DFT results

r2SCAN shifted to the HSE06 gap run on Cs2 F12 In3 Li1 (R3̄m, No. 166) finished: refractive index at 589 nm (across c) = 1.45, refractive index at 589 nm (along c) = 1.48
r2SCAN+rVV10 shifted to the HSE06 gap run on C₈H₈ClNO₆ (P1̄, No. 2) finished: refractive index at 589 nm (at 36° from c) = 1.53, refractive index at 589 nm (at 40° from b) = 1.82, refractive index at 589 nm (at 59° from c) = 2.09
r2SCAN+rVV10 shifted to the HSE06 gap run on Br6 Hg1 Th1 Tl2 (R3, No. 146) finished: refractive index at 589 nm (across c) = 2.01, refractive index at 589 nm (along c) = 2.10
r2SCAN+rVV10 shifted to the HSE06 gap run on Ce1 Cu2 Rb2 Se4 (C2/m, No. 12) finished: refractive index at 589 nm (perpendicular to the ab plane) = 2.55, refractive index at 589 nm (along b) = 2.88, refractive index at 589 nm (along a) = 3.55
r2SCAN+rVV10 shifted to the HSE06 gap run on P1 Se3 Te1 Y1 (P1̄, No. 2) finished: refractive index at 589 nm (at 15° from c) = 2.97, refractive index at 589 nm (at 12° from b) = 3.10, refractive index at 589 nm (nearly perpendicular to the bc plane) = 3.22
r2SCAN+rVV10 shifted to the HSE06 gap run on Bi1 Cs2 La1 S4 (P2/m, No. 10) finished: refractive index at 589 nm (nearly perpendicular to the ab plane) = 2.47, refractive index at 589 nm (at 4° from a) = 2.65, refractive index at 589 nm (along b) = 2.70
r2SCAN+U shifted to the HSE06 gap run on As1 Ni1 O2 (P1, No. 1) finished: refractive index at 589 nm (at 36° from b) = 2.31, refractive index at 589 nm (at 16° from c) = 2.86, refractive index at 589 nm (at 6° from a) = 4.45
r2SCAN+U shifted to the HSE06 gap run on ZnNiTcO4 (P1) finished: refractive index at 589 nm (along b) = 2.30, refractive index at 589 nm (nearly perpendicular to the ab plane) = 2.51, refractive index at 589 nm (along a) = 2.69